DFT results

RPBE ΔSCF on r2SCAN+rVV10 geometries gives a surface Ru atom (bonded to H, 6 Al and 4 Ru, and to S of the adsorbate; 0.1 Å above the adsorbate-free surface's top heavy atom; one of 2 alike) beside reacted H2S (split into S (on Al and Ru) and 2 × H (on Ru)) on bare (110) face of RuAl (adsorbed at a surface density of 1.00 × 10¹⁴ per cm²) (remark: its lab check passed, but had no case like this; other products may be lower) a XPS chemical shift of Ru 3d5/2 from the substrate component of 0.43 eV.